Crystal & Symmetry & Method & Volume [Å³ per atom] \\
\hline
tetragonal MgSnAs$_{2}$ (magnesium tin arsenide) & P-4m2, no. 115 & r2SCAN+rVV10 & 27.2 \\